[r2SCAN] rhombohedral Y3ScO6 in R-3, rhombohedral (remark: without LO-TO splitting): highest zone-center phonon frequency = 636 cm⁻¹
[HSE06] hexagonal RbAgSe in P6_3/mmc, hexagonal: formation energy = -0.8 eV per atom
[PBEsol] tetragonal BeOsPb in I4mm, tetragonal (remark: without LO-TO splitting): highest zone-center phonon frequency = 465 cm⁻¹
[HSE06] α-germanium(II) sulfide: theoretical band gap = 1.7 eV [measured: band gap 1.65 eV]
[LDA] hexagonal LaPtSn in P-6m2, hexagonal, biaxially strained by -3.6% in the (11-20) plane: density of states within about 0.2 eV of the Fermi level = 0.470 states/eV per atom, mean Fermi velocity = 4.465 10⁵ m/s, mean in-plane stress, positive in tension = -5.153 GPa
[PBEsol] rhombohedral BaSiF in R-3m, rhombohedral: formation energy = -2.1 eV per atom
[r2SCAN+D3(BJ)] trigonal Bi2STeCl2 in P3m1, trigonal: theoretical band gap = 1.3 eV
[PBEsol] orthorhombic lithium zinc phosphide in Cmc2_1, orthorhombic: highest zone-centre vibration of the computed cell = 359.8 cm⁻¹
[r2SCAN+rVV10] trigonal CaGa2Si2 in P-3m1, trigonal: formation energy = -0.3 eV per atom
[mBEEF] cubic Er3InO in Pm-3m, cubic: net magnetic moment = 1.5 μB per atom
[r2SCAN+SOC] cubic SbRh3 in Pm-3m, cubic: volume = 15 Å³ per atom
[HSE06] tetragonal Cu4Si in I4/m, tetragonal, +2.25% uniaxial strain parallel to [001] (remark: without LO-TO splitting): highest zone-center phonon frequency = 268 cm⁻¹
[r2SCAN] triclinic Bi4O7 in P-1, triclinic, biaxially strained by -1% in the (001) plane: static dielectric constant = 34
[PBEsol] delta-AuSn in P6_3/mmc, hexagonal: lowest optical phonon at the zone centre (negative if imaginary) = 53.38 cm⁻¹, resistivity from phonons at 300 K (in the basal plane) = 9.801 μΩ cm, resistivity from phonons at 300 K (along c) = 13.67 μΩ cm, electron-phonon coupling constant λ = 0.485, electrons' mean free path at 300 K = 10.58 nm [measured: resistivity 10 μΩ cm (nickel arsenide structure, 298 K, approximate), resistivity 8 μΩ cm (298 K)]
[r2SCAN] orthorhombic InGa2AlSb4 in Amm2, orthorhombic: volume = 31 Å³ per atom
[HSE06] hexagonal perovskite barium nickel trioxide, -3% uniaxial strain parallel to [0001]: lowest optical phonon at the zone centre (negative if imaginary) = 48.23 cm⁻¹